Calculated properties

Within r2SCAN, Pd₄HfSc (C2/m) is found to have a volume of 16.8 Å³ per atom.

Within r2SCAN, CaSc3S4 (Cmmm) is found to have a mean Bader basin volume (Ca) of 12.1 Å³, a mean Bader basin volume (Sc) of 11.1 Å³ and a mean Bader basin volume (S) of 26.2 Å³.

Ta4Cr2Al3C3 (C2/c) was studied in r2SCAN, where its volume equals 13.5 Å³ per atom.

SnGa₂Ca₅ (I4/mcm) was studied in r2SCAN, where its nearest neighbours (Ga–Ga) equals 2.50 Å, its nearest neighbours (Ca–Ga) equals 3.13 Å and its nearest neighbours (Ca–Sn) equals 3.39 Å.

Au₃Pd₃Fe₂ (Pmmm) was studied in r2SCAN, where its volume equals 15.4 Å³ per atom.

ZrCl2 (P-1) was studied in r2SCAN+rVV10, where its mean Bader charge (Zr) equals 1.41 e and its mean Bader charge (Cl) equals -0.71 e.

YMg2Ag2 (I4/mmm) was studied in r2SCAN, where its interband ε2 (3 eV) equals 5.6 and its interband ε2 (5 eV) equals 3.5.

Mn₇Si₃O₁₄ (P2₁) was studied in r2SCAN+U, where its formation energy equals -2.42 eV per atom.

Within r2SCAN, CrCuCaS₃ (P2₁/m) is found to have a formation energy of -1.28 eV per atom.

Within r2SCAN+rVV10, Nb₂Rb₅S₄Cl₉ (Immm) is found to have an electrons per atom (filled shells, Rb 4p) of 6.0, a band centre from the valence band top (filled shells, Rb 4p) of -10.32 eV, an electrons per atom (filled shells, Nb 4d) of 3.8, an electrons per atom (filled shells, S 3p) of 4.2, an electrons per atom (filled shells, Cl 3p) of 5.6 and a band centre from the valence band top (filled shells, Cl 3p) of -2.87 eV.

Within r2SCAN, ZrHfCa₂P₄ (P2/m) is found to have a mean Bader basin volume (Ca) of 13.2 Å³, a mean Bader basin volume (Hf) of 13.5 Å³, a mean Bader basin volume (Zr) of 13.6 Å³ and a mean Bader basin volume (P) of 28.9 Å³.

PdIrY₂Si₄ (Amm2) was studied in r2SCAN, where its elastic constant (C44) equals 60.6 GPa, its elastic constant (C55) equals 56.1 GPa and its elastic constant (C66) equals 45.6 GPa.

Within r2SCAN+SOC, CrScAsO₆ (P4₂nm) is found to have a magnetic anisotropy constant of 0.061 MJ/m³, a magnetic anisotropy energy of 0.035 meV per magnetic atom and a spin magnetisation of 0.26 T.

Within r2SCAN+rVV10, Cd₅HgBr₁₂ (C2/m) is found to have a volume of 28.8 Å³ per atom.

Within r2SCAN+U+rVV10, TiPbTlBr₆ (P1) is found to have an electron mass within layers of 6.5 m_e, an electron density of states mass of 7.1 m_e, an effective density of conduction states at 300 K of 4.8e+20 per cm³, a distance to the next conduction band of its spin of 0.01 eV, a distance to the conduction bottom of the other spin of 0.57 eV and a hole mass of 4.9 m_e.

Within r2SCAN+rVV10, Ag₂Cs₂Br₅ (P4/mmm) is found to have a reflectance (450 nm) of 7 %, a reflectance (550 nm) of 5 %, a reflectance (633 nm) of 7 % and a reflectance (650 nm) of 8 %.